Computed values

Q: What does rev-vdW-DF2 give for CH3CH2O adsorbed on Rh(111) precovered with 9.9 F per nm² (1.01 nm² cell) (remark: this method missed its lab check on clean surfaces)?
A: The ΔE_form with CH4, H2O and H2 gases as the energy reference is 1.12 eV and the adsorption energy penalty vs. the clean surface (positive = weaker binding) is -0.07 eV.

Task: estimate the harmonic transition-state theory on optB88-vdW//rev-vdW-DF2 result for the reaction Pt(CO)* → Pt* + CO* on Si-terminated PtSi(011) (axes b < a < c) precovered with 15.8 Si per nm² (simulation cell of 1.58 nm² in the surface plane) (remark: the same calculation in rev-vdW-DF2 missed its lab check on clean surfaces' barriers; the surface itself rearranges; the search may have missed a lower arrangement of the layer).
Answer: log10 of the forward rate coefficient in s⁻¹ at 200 °C -1.3, log10 of the forward rate coefficient in s⁻¹ at 300 °C 1.4, log10 of the forward rate coefficient in s⁻¹ at 400 °C 3.3 and log10 of the backward rate constant in site⁻¹ s⁻¹ at 300 °C and unit coverages 7.1

Q: What does DD-r²SCAN give for Ge on Si's site next to P on Si's site in beta-Si3N4 in P63/m (net spin 1 μB at charge -2 and 0 μB at charge -3) (remark: it has rearranged away from the named sites; one charge is never the lowest (negative U); the pair isn't bound at some charges; such barriers missed their lab check, and real ones can be far lower)?
A: The classical activation energy for electron capture at charge -2, from the CC diagram is 0.03 eV and the Marcus barrier for conduction-band electron capture by the -2 charge state is 0.02 eV.

Q: What does RPBE//r²SCAN+rVV10 give for the reaction H(surface) + 1/2 F2(g) → F(surface) + 1/2 H2(g) on partially F-substituted Ge(100)-(2×1):H (one H per dimer atom, 3.1 H nm⁻² exchanged for F) (lateral cell area of 1.28 nm²) (remark: r2SCAN+rVV10 missed its lab check on metals)?
A: The ΔE_r averaged over coverage from 0 to this value is -2.98 eV.

Task: estimate the harmonic transition-state theory on RPBE//rev-vdW-DF2 result for the reaction Ti(N(CH3)2)3(Cp)* → Ti(cyclo[CCHCHCHCH])(N(CH3)2)3* + H* on Si-terminated C54-TiSi2(111) precovered with 8.8 Si per nm² (simulation cell of 1.82 nm² in the surface plane) (remark: the search may have missed a lower arrangement of the layer; the barrier may be too low, as DFT didn't follow the whole path; may be too fast, as any rise to the separated fragments isn't counted; the reactant is unbound in this method, so this means little).
Answer: log10 of the forward rate coefficient in s⁻¹ at 200 °C -0.8, log10 of the forward rate coefficient in s⁻¹ at 300 °C 1.6 and log10 of the forward rate coefficient in s⁻¹ at 400 °C 3.3

Q: What does PBE0-D3(BJ)//ωB97X-D3(BJ) give for the gas-phase dissociative ionization e⁻ + ZrCl3(dmae) → ZrCl2(dmae) + Cl⁺ + 2 e⁻ (dmae: 2-dimethylaminoethoxo) (remark: not checked against measurements)?
A: The 0 K thermochemical threshold energy is 17.87 eV.

Task: estimate the PBEsol on r²SCAN geometries result for interstitially incorporated In in amorphous LaAlO3 (charge state +3, E_F at midgap, averaged over the lowest-energy site of each cell) (remark: not checked against measurements; a learned potential made the glass).
Answer: solution energy referenced to bulk In 0.94 eV and insertion energy relative to an isolated In atom -1.78 eV

Q: What does PBEsol on HSE06 geometries give for the N(O)–Cu(i) pair in α-Al2O3 in No. 167 (charge -1, spin 1/2, about C1 symmetry, nucleus: O with 4 Al at 1.87 to 1.99 Å, 1.91 Å from the atom with the most spin) (remark: this charge is never the stable one)?
A: The ¹⁷O Fermi contact term is -30.9 MHz, the uniaxial hyperfine constant b of the oxygen-17 nucleus (A∥ = a + 2b) is -1.52 MHz, the eQV_zz/h at the ¹⁷O nucleus is 2.63 MHz and the site spin magnetisation (Voronoi-cell integration) is 0.014 electrons.